DFT results

When a cubic MgEu(110) slab (space group Pm-3m, No. 221) (11.3 Å thick) is calculated with DFT-PBE, the mean distance to the nearest neighbour is 3.386 Å, the distance between the film's outermost nuclei is 8.479 Å and the shortest distance between two atoms is 3.357 Å.